{"compound": "HfPt2Au", "space_group": "P4/mmm", "method": "DFT-r2SCAN", "electronic DOS in a window of about ±0.2 eV centered on the Fermi energy [states/eV per atom]": 0.254, "Fermi-surface average of v_F [10⁵ m/s]": 7.814}
{"compound": "Rh3Ga", "space_group": "Pm-3m", "system": "(1 1 1) surface plane, 13.1-Å-thick slab", "method": "DFT-PBEsol", "electronic DOS in a window of about ±0.2 eV centered on the Fermi energy [states/eV per atom]": 1.297}